Crystal, Method, Remark, Forward activation barrier from the adsorbed reactant [eV], Transition-state energy referenced to the vapor-phase reactant [eV]
reaction Al(CH3)2(Cp)* → Al(CH3)2* + (Cp)* on Al-terminated θ-CuAl2(001), r²SCAN+rVV10//rev-vdW-DF2, the same calculation in rev-vdW-DF2 missed its lab check; DFT didn't follow the whole path, 0.27, -0.94
*CH3C(CH2)CH3 → *CH3C(CH2)CH2 + *H on Mo3Si(110) (Si-terminated), r²SCAN+rVV10//rev-vdW-DF2, the same calculation in rev-vdW-DF2 missed its lab check, 0.62, -0.03